Calculated properties

We ran optB86b-vdW on tetragonal SnCd$_{2}$HgS$_{4}$ (I-4) (remark: doubtful: it includes the strain energy of another functional's geometry) and found that its energy of mixing from SnHg3S4 and SnCd3S4 in the I-42m structure is 1.785 meV/atom.